DFT results

| Formula | Case | Method | Remark | QTAIM charge of the attacked As center [e] | Bader charge on the leaving As atom [e] | Bader charge q of the attacking H from the incoming molecule [e] | AIM charge on the hydrogen atom being transferred [e] |
|---|---|---|---|---|---|---|---|
| amorphous phase of As2Se3 | reaction As-As + H2 → As-H + H-As of one molecule with one As-As bond, at one 2.54 Å bond picked for a low product, with the attacked As bonded to 2 Se and 1 As, and the leaving As to 2 Se and 1 As at angles of 84° and 114° to the bond, at the transition state | r2SCAN+rVV10 | a learned potential made the glass; a higher saddle may lie on the way | 0.37 | 0.39 | -0.07 | -0.02 |